At the r²SCAN+rVV10//rev-vdW-DF2 level, BH3* + Br* → BH2* + HBr* on Mo(110) predosed to 6.2 Br per nm² (1.12 nm² of surface per periodic cell) (remark: the same calculation in rev-vdW-DF2 missed its lab check on clean surfaces' barriers; the barrier may be too high, as the path starts above the reactants' lowest state) shows an activation barrier from the separately adsorbed reactants of 2.83 eV and a reverse activation barrier from the separately adsorbed products of 0.77 eV.

According to rev-vdW-DF2, the elementary step Ta(CH3)3Cl2* + SiH3* → Ta(CH3)3Cl* + SiH3Cl* on Si-terminated TaSi2(10-12) (remark: this method missed its lab check; further bonds break past the saddle) has an activation barrier from the separately adsorbed reactants of 1.39 eV.

At the RPBE//rev-vdW-DF2 level, the reaction between surface-bound Al(C2H5) and H that leaves Al and C2H6 adsorbed on an Al3Ta(110) surface terminated by aluminum (remark: a lower minimum lies just before the saddle) shows an activation barrier from the separately adsorbed reactants of 1.30 eV.

According to rev-vdW-DF2, the reaction Al(N(CH3)2)3* + TiI4* → Al(N(CH3)2)3I* + TiI3* on Al-terminated γ-TiAl(110) (remark: this method missed its lab check; an adsorbed state has a lower form, perhaps behind a barrier; the program warned about an electronic state; close to its periodic image, so may depend on the cell's size; a lower minimum lies just before the saddle; the top lies below the separated reactants or products) has an activation barrier from the separately adsorbed reactants of -0.60 eV.

According to optB88-vdW//rev-vdW-DF2, acac(ads) + NH3(ads) → Hacac(ads) + NH2(ads) on Rh(211) (Hacac: acetylacetone (enol), acac: acetylacetonate) (remark: the same calculation in rev-vdW-DF2 missed its lab check; a lower minimum lies just before the saddle) has an activation barrier from the separately adsorbed reactants of 1.01 eV.

At the r²SCAN+rVV10//rev-vdW-DF2 level, the reaction CCH2CH2C* + O* → CCH2CHC* + OH* on the Ir(211) surface (remark: the same calculation in rev-vdW-DF2 missed its lab check) shows an activation barrier from the separately adsorbed reactants of 1.39 eV.

According to RPBE//rev-vdW-DF2, the reaction Ru(chd)* + O* → Ru* + cyclo[CH(O)CH2CH2CHCHCH]* on Ru(10-15) (chd: 1,3-cyclohexadiene) (remark: the barrier may be too low, as DFT didn't follow the whole path; the barrier may be far too high, as the path may not begin at the reactant's lowest pose; only an estimate, as no saddle converged; the top lies below the separated reactants or products) has an activation barrier from the separately adsorbed reactants of 1.52 eV.

At the rev-vdW-DF2 level, the reaction Ni(EtCp)2* + H* → Ni(EtCp)* + EtCpH* on Ni-terminated δ-Ni2Si(100) (axes b < a < c) (EtCpH: 1-ethylcyclopentadiene) (remark: this method missed its lab check; the path may rise further; only an estimate, as no saddle converged) shows an activation barrier from the separately adsorbed reactants of 0.97 eV.

At the rev-vdW-DF2 level, the reaction TiBr4* + AlH2* → AlH2Br* + TiBr3* on Al-terminated Al3Ti(110) (remark: this method missed its lab check; the program warned about an electronic state) shows an activation barrier from the separately adsorbed reactants of 0.22 eV.

At the r²SCAN+rVV10//rev-vdW-DF2 level, the reaction CH3C(O)NCH2* + O* → CH3C(O)NCH* + OH* on the Co(0001) surface (remark: the same calculation in rev-vdW-DF2 missed its lab check) shows an activation barrier from the separately adsorbed reactants of 0.90 eV.

According to r²SCAN+rVV10//rev-vdW-DF2, the reaction Si3H8* + Cl* → SiH3SiH2SiH2* + HCl* on Si-terminated CoSi2(111) (remark: the same calculation in rev-vdW-DF2 missed its lab check; an adsorbed state has a lower form, perhaps behind a barrier; a lower path, on which other bonds change too, may exist; a lower minimum lies just before the saddle; DFT didn't follow the whole path) has an activation barrier from the separately adsorbed reactants of 0.87 eV.

At the rev-vdW-DF2 level, the HCl* + O* → OH* + Cl* step on the Ni/Si-terminated (111) facet of NiSi (remark: this method missed its lab check; the top lies below the separated reactants or products) shows an activation barrier from the separately adsorbed reactants of -0.01 eV.